## Be3ZnS3Te [R3m, no. 160]
PET-MAD-S 1.6 (machine-learned potential) results
remark: without LO-TO splitting
highest phonon wavenumber at q = 0 (without LO–TO splitting): 596 1/cm

## Cd2SSe [Pmc21, no. 26]
PET-OMat-S+D3(BJ) (machine-learned potential) results
average lattice thermal conductivity at 300 K: 6.280 W/m-K
direction-averaged lattice contribution to the thermal conductivity at 300 K with every element isotopically pure: 6.460 W/m-K

## BaSrBi10 [C2/m, no. 12], +4.5% [010]/[100] shear strain
PBEsol results
remark: without LO-TO splitting
highest phonon wavenumber at q = 0 (without LO–TO splitting): 120 1/cm

## KGaO2 [P-3m1, no. 164]
DD-r2SCANH results
theoretical E_g: 6.37 eV

## In4N3Sb [R3m]
PBEsol results
remark: without LO-TO splitting
highest phonon wavenumber at q = 0 (without LO–TO splitting): 582 1/cm

## SrPbZn2O2S2 [P3m1, no. 156]
rev-vdW-DF2 results
electron effective mass m*: 0.26 m_0

## In2Ga3AsP4 [R3m]
MGGAC results
electron effective mass m*: 0.15 m_0

## MgCdO2 [Pmmn]
optB88-vdW results
lowest zone-centre optic mode frequency (negative when imaginary): 101.1 1/cm

## ScInCO [R-3m, no. 166]
MACE-MPA-0 (machine-learned potential) results
second-order elastic constant C44: 27.90 GPa
Hill-averaged Poisson ratio: 0.336
longitudinal sound speed in the polycrystalline material: 5.855 km/s
isotropic aggregate V_S: 2.912 km/s
θ_D from the mean sound velocity: 400.6 K

## BaSBr [Immm]
HSE06 results
heat of formation: -2.04 eV atom⁻¹

## MgPt4ZnSb [P4/mmm]
PBEsol results
atomic volume: 16.6 Å³ per atom

## SrAg2PbS4 [I-42m], +0.75% uniaxial strain along [100]
r²SCAN results
DOS within ~0.2 eV of E_F: 0.562 states/eV per atom
strain energy: 0.378 meV atom⁻¹
applied uniaxial stress (σ > 0 for tension): 0.638 GPa